yttrium aluminum garnet (YAG) (face: (0 0 1)) was studied in PBEsol, where its E_surf of the energetically most favourable (001) termination equals 1.49 J/m^2.
W2Fe3Si (P63/mmc) was studied in r2SCAN, where its bulk modulus B0 equals 237 GPa.